Calculated properties

compound & symmetry & case & functional & result \\
\hline
ordered YGaAl0.5In0.5N3 & #1 & +1.5% uniaxial strain along [001] & PET-OMAD-S (machine-learned potential) & E_strain 1.337 meV/atom; uniaxial normal stress (compression negative) 2.077 GPa \\
Ba2 Bi2 O2 Se3 & #12 & +0.75% uniaxial strain along [010] & PET-MAD-S 1.6 (machine-learned potential) & E_strain 0.311 meV/atom; uniaxial normal stress (compression negative) 0.486 GPa \\
zinc-blende InAs & F-43m & +0.75% biaxial strain in the (110) plane & GFN1-xTB (tight binding) & E_strain 0.680 meV/atom; average of the two in-plane principal stresses (tension taken as positive) 0.530 GPa \\
ordered Ba0.5Sr0.5TiO3 & #225 & +1.5% biaxial strain in the (001) plane & rigid-ion Morse (force field) & E_strain 3.836 meV/atom; average of the two in-plane principal stresses (tension taken as positive) 3.216 GPa \\
Nb2 W3 & #69 & +3% biaxial strain in the (001) plane & PET-MAD-S 1.6 (machine-learned potential) & E_strain 27.23 meV/atom; average of the two in-plane principal stresses (tension taken as positive) 8.287 GPa \\
magnesium metasilicate ilmenite & - & -1% biaxial strain in the (0001) plane & PET-OMat-S (machine-learned potential) & E_strain 3.029 meV/atom; average of the two in-plane principal stresses (tension taken as positive) -5.427 GPa \\
ordered Sn0.25Ge0.75Te & #12 & -3.6% uniaxial strain along [100], other dimensions held & PBEsol & E_strain 10.39 meV/atom; uniaxial normal stress (compression negative) -3.289 GPa \\
Cd3SeTe2 & Cm & -1% uniaxial strain along [001] & PBEsol & E_strain 0.269 meV/atom; uniaxial normal stress (compression negative) -0.228 GPa \\
MgCoGeO4 & Imma & +1% biaxial strain in the (010) plane, other dimensions held & rigid-ion Morse (force field) & E_strain 2.483 meV/atom; average of the two in-plane principal stresses (tension taken as positive) 3.689 GPa \\
Mo2 S4 Se1 Te1 W1 & - & 2D sheet, -3% biaxial strain in its plane & Stillinger-Weber (force field) & E_strain 22.98 meV/atom; mean in-plane stress (σxx + σyy)/2 (negative in compression) -4.381 N/m \\
Hf4 Si1 Zn1 & #97 & +1% uniaxial strain along [110] & PET-OMAD-S (machine-learned potential) & E_strain 0.830 meV/atom; uniaxial normal stress (compression negative) 1.399 GPa \\
lithium tungstate (Li2WO4) & #227 & +2.4% biaxial strain in the (001) plane, other dimensions held & PBEsol & E_strain 4.674 meV/atom; average of the two in-plane principal stresses (tension taken as positive) 3.205 GPa \\
Ge1 O6 Si2 & #21 & -2.25% uniaxial strain along [001], other dimensions held & PBEsol & E_strain 4.048 meV/atom; uniaxial normal stress (compression negative) -3.790 GPa \\
ordered InGa0.5Al0.5O3 & #8 & +6.75% shear strain between [100] and [010] & MACE-MPA-0 (machine-learned potential) & E_strain 6.844 meV/atom; shear stress 3.059 GPa \\
ZnSiN2 & R3m & +0.5% biaxial strain in the (0001) plane & PBE & E_strain 0.591 meV/atom; average of the two in-plane principal stresses (tension taken as positive) 1.896 GPa \\
Al6 Cu2 Rh1 & #12 & +1% uniaxial strain along [100] & PET-OMat-S (machine-learned potential) & E_strain 0.607 meV/atom; uniaxial normal stress (compression negative) 1.173 GPa \\